First-principles data

Formula; Space group; System; Method; Remark; Result; experiment
monoclinic CsGaP2; P2_1/c, No. 14; -; DFT-r2SCAN; -; B_0 33 GPa; -
monoclinic SrO2 (strontium dioxide); C2/c, No. 15; -; r2SCAN+rVV10; -; formation enthalpy -2.16 eV/atom; SrO2 (I4/mmm): formation enthalpy -630.9 kJ/mol (298 K)
tetragonal MgAuSb; I-4c2, No. 120; -; r2SCAN+rVV10; -; formation enthalpy -0.34 eV/atom; -
trigonal ScZrTc4; P-3m1, No. 164; spin-orbit: if heavy; r2SCAN with the coupling to phonons; -; Sommerfeld constant from r2SCAN with any spin-orbit coupling correction included 28.35 mJ/(mol K²); -
C40 vanadium disilicide; -; (10-11)-oriented surface; DFT-r2SCAN; -; electron work function 4.72 eV; VSi2 (P6222): work function 3.2 eV (298 K)
rhombohedral RePt3; R-3m, No. 166; -; DFT-r2SCAN; -; magnetic moment 0.00 μB/atom; -
orthorhombic BeGaAsTe; Pmn2_1, No. 31; -; DD-RSH-CAM with spin-orbit coupling; -; calculated excess of the smallest direct bandgap over the fundamental bandgap at the DD-RSH-CAM level 0.03 eV; -
herzenbergite (stannous sulfide); -; temperature: 600, bands: hse06, carriers: holes, doping: 19; strained cells' stresses (r2SCAN+rVV10); -; longitudinal modulus M passed to AMSET 62 GPa; -
rhombohedral CoAlO3; R3c, No. 161; temperature: 300, mass of: Co, mass: 27.0; Boltzmann equation in r2SCAN, with Co's mass set to 27; -; "directionally averaged κ_L at 300 K from the r2SCAN phonon BTE with one element's mass altered 63.53 W m⁻¹ K⁻¹; lattice thermal conductivity along the most conductive direction at 300 K (BTE, r2SCAN, atomic mass of one element changed) 72.06 W m⁻¹ K⁻¹; lowest directional κ_L at 300 K (r2SCAN, phonon BTE, mass of one element altered) 59.27 W m⁻¹ K⁻¹; κ_lat anisotropy ratio (max/min) at 300 K from the r2SCAN phonon BTE with mass substitution on a single element 1.22; isotopically pure average lattice thermal conductivity at 300 K (r2SCAN, BTE, one element's mass changed) 63.67 W m⁻¹ K⁻¹; mean relative phonon linewidth at 300 K (BTE, r2SCAN, one element's mass changed) 0.34 %"; -
tetragonal Tl3VO5; P4/nmm, No. 129; -; r2SCAN+U; -; magnetic moment 0.00 μB/atom; -
tetragonal Cu9Be4AuSi4B2S20; I-4, No. 82; -; DFT-HSE06; -; calculated energy band gap 2.92 eV; -
monoclinic Bi2FeTa3O12; Pc, No. 7; -; r2SCANh; -; atomic volume 12.6 Å3/atom; -
hexagonal SrO (strontium monoxide); P6_3/mmc, No. 194; -; DFT-PBEsol; -; "temperature coefficient of the bandgap dE_g/dT around 300 K, excluding thermal expansion -0.453 meV/K; PBEsol high-frequency dielectric constant 3.90; ε_0 (PBEsol) 20.7; mean polar-mode phonon energy ħω from DFT-PBEsol 56 meV"; "SrO (Fm-3m): static permittivity 13; SrO (rock-salt, Fm-3m): electronic permittivity 3.45"
monoclinic HfSnO4; P2/c, No. 13; -; DD-r2SCANH with spin-orbit coupling; -; minimum direct energy gap less the fundamental gap with the dielectric-dependent hybrid DD-r²SCANH 0.04 eV; -
LiGd3W3SiO16; P-4; -; HSE06, on the structure from r2SCAN, of the electrons alone, at long wavelengths; -; "index of refraction 1.946; birefringence δ 0.061"; -
tetragonal Th2Ge2NbN7; P-42_1m, No. 113; (111)-oriented surface; DFT-r2SCAN; may be polar; γ_surf 1.50 J/m^2; -